## amorphous TiO2 with 4.1 OH/nm², reaction O-H* + TiCl4 → O-TiCl3* + HCl at a full inhibitor layer of butanethiol (bound by BuSH + OH* → C4H9S* + H2O; 2.7 per nm²), in-plane cell area 1.46 nm²
rev-vdW-DF2//r2SCAN+rVV10 results
remark: not checked against measurements; one patch of a glass that a learned potential made
ΔE_r for forming the adsorbed products from the non-interacting reactants: -0.56 eV

## gaseous BCl(OH), name: chloro(hydroxo)boron
ωB97X-D3(BJ) results
B–Cl distance: 1.745 angstrom
B–O distance: 1.340 angstrom
∠Cl–B–O: 122 °

## substitutional Ir on the Ta site in amorphous Ta75Si25, sample mean, one value per site
r2SCAN meta-GGA results
remark: not checked against measurements; a learned potential made the glass
formation energy of the substitutional atom, bulk Ir and Ta references: -1.19 eV

## atomic hydrogen overlayer on the cobalt (0001) surface, slab cell with a surface area of 0.85 nm²
rev-vdW-DF2 results
remark: not checked against measurements
adlayer formation energy per adsorbate at 16.5/nm², with gas-phase H2 as the reference state: -0.48 eV
adlayer formation energy per adsorbate at 18.8/nm², with gas-phase H2 as the reference state: -0.47 eV
adlayer formation energy per adsorbate at 21.2/nm², with gas-phase H2 as the reference state: -0.39 eV
adlayer formation energy per adsorbate at 23.5/nm², with gas-phase H2 as the reference state: -0.33 eV

## MoF2 on the (110) surface of molybdenum precovered with 8.0 nitrogen atoms per nm², slab cell with a surface area of 1.12 nm²
r2SCAN+rVV10//rev-vdW-DF2 results
remark: the same calculation in rev-vdW-DF2 missed its lab check on clean surfaces; the surface itself rearranges
formation energy, ΔE_form, using solid Mo, HF gas and H2 gas as references: -1.95 eV
coverage-induced change in adsorption energy from the clean surface (positive if weaker): 0.18 eV

## α-cristobalite SiO2(101) surface with 4.9 single silanol groups per nm², N atom (in Cl2H3HfN2; bonded to H, N and Hf; accepting an H bond from O) of the adsorbed product of the step O-HfCl3* + N2H4 → O-HfCl2(NHNH2)* + HCl (earlier: HfCl4 binds at O-H and loses Cl as HCl), at a coverage of 0.61/nm²
HSE06 ΔSCF on r2SCAN+rVV10 geometries results
remark: not checked against measurements; the product may have lower forms
N 1s CLS vs. the N site with 2 H and one N as bonded neighbors in gas-phase N2H4: -1.28 eV

## monoclinic hafnium(IV) oxide, complex of indium replacing hafnium and the oxygen vacancy (In(Hf)–V(O)), on O bonded to 3 Hf at 2.08 Å on average, magnetization 0 μB per cell at charge -1 and 1 μB per cell at charge -2
r2SCAN meta-GGA results
remark: one charge would lose its carrier to a band; such barriers missed their lab check, and real ones can be far lower
classical thermal barrier for electron capture from the 1D configuration-coordinate model, starting charge state -1: 0.22 eV

## gaseous ZrF2Cl⁺, singlet, cation of: chlorodifluorozirconium
ωB97X-D3(BJ) results
harmonic wavenumber of normal mode 1 of 6 in order of increasing frequency: 111 cm-1
harmonic wavenumber of normal mode 2 of 6 in order of increasing frequency: 143 cm-1
harmonic wavenumber of normal mode 3 of 6 in order of increasing frequency: 175 cm-1
harmonic wavenumber of normal mode 4 of 6 in order of increasing frequency: 490 cm-1
harmonic wavenumber of normal mode 5 of 6 in order of increasing frequency: 759 cm-1
harmonic wavenumber of normal mode 6 of 6 in order of increasing frequency: 763 cm-1

## a-InGaZnO4 model prepared by cooling at 270 K/ps, Ga atom (bonded to 4 O; to 5 O without the defect; 2.96 Å from the defect) at an O vacancy holding one H (charge -1; as H on metal; the missing O was bonded to 2 In and 1 Ga; nearest metals Zn at 1.5 Å, In at 1.9 Å, Zn at 2.1 Å, Zn at 2.6 Å and Ga at 3.0 Å)
HSE06 on r2SCAN geometries results
remark: such values missed their lab check; a learned potential made the glass; metals trap two of the electrons, and in HSE06 such forms are almost never as stable as charge +1; includes a lasting rearrangement of the glass
⁷¹Ga C_Q: 14.2 MHz

## hydrogen-passivated (2×1) reconstruction of the silicon (001) surface, outside the reaction site, reaction SiH3* + H* → SiH2* + H2(g) (elimination from an adsorbed fragment; the group's H leaves with the other site's H) at the two atoms of one dimer (Ge-SiH3 and Ge-H), in-plane supercell area 2.36 nm²
transition-state theory on RPBE//r2SCAN+rVV10 results
remark: not checked against measurements; a spin crossing wasn't calculated
log10 of k in 1/s for the activated step at a temperature of 400 °C: -2.1
log10 of k in 1/s for the activated step at a temperature of 600 °C: 1.7
log10 of k in 1/s for the activated step at a temperature of 800 °C: 4.2
log10 of k in 1/s for the activated step at a temperature of 1000 °C: 5.8

## diamond (carbon), substitutional zirconium (Zr(C)), defect conc. 1E20/cm³, charge 0
HSE06 (partly with r2SCAN force constants) + T-matrix and Boltzmann transport results
remark: the same calculation in r2SCAN missed its lab check; from a small supercell, whose images affect the defect strongly
phonon thermal conductivity at 300 K with mean free paths limited to 20 nm by boundary scattering: 59.6 W m-1 K-1
phonon thermal conductivity at 300 K with mean free paths limited to 100 nm by boundary scattering: 147 W m-1 K-1
phonon thermal conductivity at 300 K with mean free paths limited to 1000 nm by boundary scattering: 250 W m-1 K-1

## Cu self-diffusion along the Σ11 (113)[1-10] symmetric tilt grain boundary in fcc Cu
r2SCAN meta-GGA results
remark: this method missed its lab check
E_f(V_Cu): 1.00 eV
SIA formation energy of Cu: 2.01 eV

## lutetium-doped wurtzite Al0.75Sc0.25N (8.33% of cation sites), fully relaxed, single Al32Sc12Lu4N48 SQS, single domain
DFT-LDA results
remark: not checked against measurements
elastic modulus C11: 300 GPa
elastic modulus C12: 156 GPa
elastic modulus C13: 138 GPa
elastic modulus C33: 204 GPa
elastic modulus C44: 98 GPa

## Hf0.5Zr0.5O2:La,Sc (antipolar Pbca, La = 6.25% of cations, Sc = 6.25% of cations, compensating V_O = 3.12% of O sites), fully relaxed, single Hf14Zr14La2Sc2O62 SQS
DFT (PBEsol) results
remark: not checked against measurements; the polar phase is strongly distorted
relative energy (polar Pca2_1 phase = 0): -0.9 meV per formula unit

## polar orthorhombic (Pca21) HfO2 with Nb on 3.12% of the cation sites and N on 1.56% of the anion sites, stress-free, one quasi-random Hf31NbO63N cell, uniform polarization reversal with oxygen crossing the cation planes, through Pbcm
r2SCAN+rVV10 results
remark: not checked against measurements
ΔE_sw (switching barrier): 161.7 meV per formula unit
energy of the polarization-reversed state with respect to the starting state, for a fixed dopant arrangement: 3.8 meV per formula unit
P_sp (half the switching charge along c): 67.7 μC/cm²

## HfF4(100) with one added HfF4 unit, ligand transfer F* + SiHCl(CH3)2 → Cl* + SiHF(CH3)2, which hands Cl to the added Hf atom (originally bonded to 6 F), 1.52 nm² slab cell
transition-state theory on HSE06-D3(BJ)//r2SCAN+rVV10 results
remark: r2SCAN+rVV10 missed its lab check on barriers
log10 r (r in s⁻¹ per free site) from the gas phase at 1 Torr, 150 °C: -0.8
log10 r (r in s⁻¹ per free site) from the gas phase at 1 Torr, 250 °C: -0.6
log10 r (r in s⁻¹ per free site) from the gas phase at 1 Torr, 350 °C: -0.5
log10 of the first-order rate constant in s⁻¹ for reaction of the adsorbed reactant at 150 °C: 2.9
log10 of the first-order rate constant in s⁻¹ for reaction of the adsorbed reactant at 250 °C: 4.7
log10 of the first-order rate constant in s⁻¹ for reaction of the adsorbed reactant at 350 °C: 6.0